{"compound": "reaction 5 Ni(tmeda)Cl2(g) + 13/2 [Al(N(CH3)2)3]2(g) → Ni5Al3(s) + 10 Al(N(CH3)2)2Cl(g) + 5 tmeda(g) + 19 CH3NCH2(g) + 19/2 H2(g)", "system": "tmeda: tetramethylethylenediamine", "method": "optB88-vdW//rev-vdW-DF2", "remark": "this method missed its lab check, putting depositions too far uphill", "ΔE_elec of reaction [eV]": 29.20, "reaction free energy at 200 °C with each gas at 1 bar [eV]": -1.13, "reaction free energy at 300 °C with each gas at 1 bar [eV]": -6.56, "reaction free energy at 400 °C with each gas at 1 bar [eV]": -11.99}